Calculations on CdSSe4 (space group Pmn21) (+0.8% uniaxial strain along [100]) with r2SCAN+D3(BJ) yield a mean atomic volume of 31.9 A^3/atom.
Calculations on Al7As2Sb5 (space group R3m) with DFT (LDA) yield a mean atomic volume of 26.6 A^3/atom.
Calculations on ordered In0.5Ga0.5S (space group P3m1) with PET-OMAD-S+D3(BJ) (machine-learned potential) yield a mean atomic volume of 22.4 A^3/atom.
With DFT (r2SCAN), we obtain for ordered Sn0.5Ge0.5O2 (space group Cmmm) a mean atomic volume of 10.7 A^3/atom.